First-principles data

- Pd$_3$Te$_2$ [Cmcm]: BEEF-vdW formation energy from the elements -0.31 eV per atom
- Pt$_5$Ni$_3$ [Cmmm]: MACE-MPA-0 (machine-learned potential) formation energy from the elements -0.07 eV per atom